Calculated properties

r²SCAN run on monoclinic hafnium oxide, Ti_{Hf}-Ba_{Hf}, charge -2, atom: Ba with 8 O at 2.38 to 3.26 Å, part of the defect finished: Bader charge of Ba (ground state) = 1.57 e